Calculated properties

Formula & Space group & Case & Theory & Remark & Result \\
\hline
In6GaP4As3 & P1 & neutral In-on-P antisite (site 3 of 4), 28-atom cell & PBEsol & doubtful & cell spin magnetic moment 0.151 μ_B; maximum local spin moment 0.020 μ_B \\
SbVO4 & I41md & neutral V vacancy, 24-atom cell & PBEsol+U & - & cell spin magnetic moment 3 μ_B; maximum local spin moment 1.091 μ_B \\
CsAgTeS3 & P21/c & Cd substituting for Ag, 1 in 4 & LDA & doubtful & cell spin magnetic moment 0.307 μ_B; maximum local spin moment 0.025 μ_B \\
PdIrCs2O6 & #164 & neutral hydrogen interstitial (H(i)), 30-site supercell & rSCAN & not the ground state & cell spin magnetic moment 8 μ_B; maximum local spin moment 1.454 μ_B \\
ZnKP & #194 & tin replacing phosphorus (Sn(P)), site fraction 1/8 & WC & doubtful: the moment doesn't fit the electron count, so bands are partly filled on this k-mesh & cell spin magnetic moment 0.546 μ_B; maximum local spin moment 0.085 μ_B \\
Zn3Mn3Ba3Se8S & #1 & middle one of the dopant pairs & LDA & not the ground state & cell spin magnetic moment 30 μ_B; maximum local spin moment 4.567 μ_B \\
MoW3S5Te3 & #156 & scandium replacing tungsten (Sc(W)) (site 1 of 3), site fraction 1/9 & optB88-vdW & doubtful: the moment doesn't fit the electron count, so bands are partly filled on this k-mesh & cell spin magnetic moment 0.855 μ_B; maximum local spin moment 0.176 μ_B \\
ZrHf2S2Se4 & #164 & niobium replacing zirconium (Nb(Zr)), site fraction 1/4 & rVV10 & doubtful & cell spin magnetic moment 0.999 μ_B; maximum local spin moment 0.513 μ_B \\
Sr3MnN3 & Cmcm & Cd substituting for Mn, 1 in 4 & AM05 & - & cell spin magnetic moment 2.951 μ_B; maximum local spin moment 1.359 μ_B \\
Co3Ir4Fe & #12 & ruthenium replacing iridium (Ru(Ir)), site fraction 1/16 & r2SCAN & doubtful: the cells may be in different spin or electronic states, so their differences needn't come from the stated change & cell spin magnetic moment 38.58 μ_B \\
Cu2CdSnTe4 & I-42m & Fe substituting for Cu, 25% Fe & r2SCAN+rVV10 & doubtful: the moment doesn't fit the electron count, so bands are partly filled on this k-mesh & cell spin magnetic moment 3.125 μ_B; maximum local spin moment 3.074 μ_B \\
rutile TiO2 & - & lithium replacing titanium (Li(Ti)), site fraction 1/16 & LDA+U & doubtful: the moment doesn't fit the electron count, so bands are partly filled on this k-mesh & cell spin magnetic moment 0.612 μ_B; maximum local spin moment 0.054 μ_B \\
LiH2N & - & neutral vacant lithium site (Va(Li)) in a sheet, 48-site supercell & PBEsol & doubtful: the moment doesn't fit the electron count, so bands are partly filled on this k-mesh & cell spin magnetic moment 0.667 μ_B; maximum local spin moment 0.032 μ_B \\
Cu2ZnSnS4 & I-4 & Mo substituting for Zn, 1 in 4 & r2SCAN & doubtful: a missing or small moment may come from starting with too little spin, or none & cell spin magnetic moment 0.000 μ_B; maximum local spin moment 0.000 μ_B \\
Ta2SrBa3O9 & #164 & germanium replacing tantalum (Ge(Ta)), site fraction 1/4 & PBEsol & - & cell spin magnetic moment 1 μ_B; maximum local spin moment 0.217 μ_B \\
FeKFCl2 & #123 & cesium replacing potassium (Cs(K)), site fraction 1/6 & r2SCAN & - & cell spin magnetic moment 0.000 μ_B; maximum local spin moment 3.446 μ_B \\
GaMn2InO6 & #146 & chlorine replacing oxygen (Cl(O)) (3-fold site), site fraction 1/24 & r2SCAN & - & cell spin magnetic moment 33 μ_B; maximum local spin moment 4.213 μ_B \\
SnTiBa2O6 & #225 & neutral hydrogen interstitial (H(i)), 40-site supercell & r2SCAN & - & cell spin magnetic moment 1 μ_B; maximum local spin moment 0.544 μ_B \\
RuSr3NaO6 & #167 & neutral copper interstitial (Cu(i)), 44-site supercell & PBEsol & not the ground state & cell spin magnetic moment 11 μ_B; maximum local spin moment 1.510 μ_B \\
triclinic CuWO4 & P-1 & Y substituting for W, 1 in 4 & r2SCAN & not the ground state; doubtful: two programs disagree under PBEsol & cell spin magnetic moment 3 μ_B \\
Zn3Cd2O5 & #166 & manganese replacing zinc (Mn(Zn)) (site 1 of 2), site fraction 1/12 & revPBE0 & - & cell spin magnetic moment 5 μ_B; maximum local spin moment 4.474 μ_B \\
AlIn6As2Sb5 & #8 & neutral indium on the antimony site (In(Sb)) (site 1 of 5), 42-site supercell & r2SCAN & doubtful: the moment doesn't fit the electron count, so bands are partly filled on this k-mesh & cell spin magnetic moment 0.666 μ_B; maximum local spin moment 0.084 μ_B \\
InTi2Ba3O9 & #164 & neutral vacant oxygen site (Va(O)) (next to 1 In and 1 Ti), 30-site supercell & MS0 & - & cell spin magnetic moment 0.000 μ_B; maximum local spin moment 0.000 μ_B \\
InMnGaF6 & P312 & neutral F interstitial, 27-atom cell & r2SCAN & - & cell spin magnetic moment 14 μ_B; maximum local spin moment 4.240 μ_B \\